First-principles data

amorphous SiO2 with 4.1 OH/nm², band of the antisymmetric C-H stretch of CH2 bonded to two C (mixed with the antisymmetric C-H stretch of CH2 bonded to C and Si; one mode per cell) at the reacting site after the step O-H* + Si(nPr)(OMe)3 → O-Si(nPr)(OMe)2* + MeOH, computational cell 1.5 nm² in area by GGA-PBEsol (remark: not checked against measurements; one small patch, and a learned potential made the glass; the product may have lower forms) => infrared intensity (per cell, field normal to the surface) 0.6 km/mol
H-passivated Si(100)-2×1 surface made up of H–Si–Si–H dimers, band of the Si-H stretch of SiH bonded to three Si (one mode per cell) at the reacting site before the step Si-H* + Hf(NEtMe)4 → Si-NEtMe* + HfH(NEtMe)3, computational cell 1.2 nm² in area by r2SCAN+rVV10 (remark: not checked against measurements; this method's intensities are noisy on Si and Ge, and weak ones by twofold or more) => infrared intensity (per cell, field normal to the surface) 17 km/mol